clean (111) surface of copper, surface Cu atom (bonded to 9 Cu, and to As of the adsorbate; level with the adsorbate-free surface's top heavy atom; one of 3 alike) beside reacted AsCl3 (split into As (on Cu) and 3 × Cl (on Cu)), adsorbate coverage of 1.14 per nm² / r2SCAN on r2SCAN+rVV10 geometries (remark: other products may be lower) / ground-state QTAIM charge of Cu: -0.02 e / atoms-in-molecules (AIM) charge on Cu with the core vacancy present and its charge counted: 0.48 e / spread of the Cu 2p3/2 initial-state shifts across like atoms (highest minus lowest): 0.17 eV